First-principles data

Calculations on V_O close to the interface of SiO$_2$ with unstrained Si$_{0.25}$Ge$_{0.75}$(001) (interface 2, depth 2.9 Å into a-SiO$_2$, 2 silicon neighbors) with HSE06 (remark: one site in one model; one charge is only metastable; this method missed its lab check) yield an E(+2/+1) − E$_V$, with E$_V$ of Si$_{0.25}$Ge$_{0.75}$ of -0.27 eV, a trap depth below the Si$_{0.25}$Ge$_{0.75}$ conduction band edge, +2/+1 transition of 1.10 eV, an ε(+2/+1) − E$_{VBM}$, a-SiO$_2$ of 4.11 eV, a (+2/+1) charge transition level below the CBM of amorphous SiO$_2$ of 3.36 eV, an E(+2/0) − E$_V$, with E$_V$ of Si$_{0.25}$Ge$_{0.75}$ of -1.68 eV and a trap depth below the Si$_{0.25}$Ge$_{0.75}$ conduction band edge, +2/0 transition of 2.51 eV.